First-principles data

r2SCAN+rVV10 run on β-Si₃N₄(0001):F,NH (6.0 and 6.0 nm⁻²), Cl atom (bonded to Hf; one of 4 alike) of intact adsorbed HfCl4, coverage 0.67 per nm² finished: interatomic distance between bonded Cl and Hf atoms = 2.32 Å, Δz above the uppermost heavy atom of the adsorbate-free surface = 2.0 Å
r2SCAN+rVV10 run on fluorinated anatase TiO₂ (101) with 5.2 terminal F per nm² plus 5.2 bridging F per nm², Cl atom (bonded to Hf; one of 4 alike) of intact adsorbed HfCl4, coverage 0.86 per nm² finished: interatomic distance between bonded Cl and Hf atoms = 2.33 Å, Δz above the uppermost heavy atom of the adsorbate-free surface = 2.5 Å
r2SCAN+rVV10 run on Cl–Ge(100)(2×1) with one Ge–Cl bond per dimer atom, surface Cl atom (bonded to Hf of the adsorbate; 0.1 Å above the adsorbate-free surface's top heavy atom) beside reacted Hf(NMe2)4 (turned into C8H24ClHfN4 (with Cl from the slab, on Ge)), coverage 0.78 per nm² (remark: other products may be lower) finished: chlorine–hafnium bond distance to the adsorbate = 2.56 Å
r2SCAN+rVV10 run on aminated monoclinic HfO2(001), with 3.8 bridging NH2 and 3.8 bridging OH per nm², Cl atom (bonded to Hf; one of 2 alike) of intact adsorbed HfCl4, coverage 0.95 per nm² (remark: the surface is metastable, as it has a lower form) finished: interatomic distance between bonded Cl and Hf atoms = 2.36 Å, Δz above the uppermost heavy atom of the adsorbate-free surface = 3.2 Å